Simulation summary

1. bare TiN(100) slab, reaction Si2Cl6 → Si(SiCl3)Cl2* + Cl*, 1.16 nm² cell: optB88-vdW//r²SCAN+rVV10 (remark: r2SCAN+rVV10 missed its lab check on barriers; a lower path may exist; an unconfirmed saddle; the adsorbed molecule has a nearly broken bond) activation barrier relative to the adsorbed state 0.23 eV
2. the gas-phase reaction AlBr3(NH3) → AlBr3 + NH3: PBE0-D3(BJ) (remark: this method missed its lab check) enthalpy of bond dissociation at 298 K 152.6 kJ mol⁻¹, reaction entropy at 298 K and 1 bar 139 J/(mol K)
3. AlCl⁻ formation through loss of neutral NH<sub>2</sub> in DEA to gaseous AlCl(NH<sub>2</sub>): ωB97M-V//ωB97X-D3(BJ) (remark: not checked against measurements) 0 K thermochemical threshold energy 2.29 eV
4. clean W(110), reaction [C5H7O2]* + HfCp2Cl2 → Cl* + [C5H7O2]Hf(C5H5)2Cl* (HfCp2Cl2 = dichlorobis(cyclopentadienyl)hafnium) at a full inhibitor layer of acetylacetone (enol) (bound by Hacac → C5H7O2* + ½ H2; 2.7 per nm²), 1.48 nm² cell: optB88-vdW//r²SCAN+rVV10 (remark: not checked against measurements; an unconfirmed saddle) E<sub>TS</sub> relative to the separated reactants 1.48 eV, activation barrier relative to the adsorbed state 2.14 eV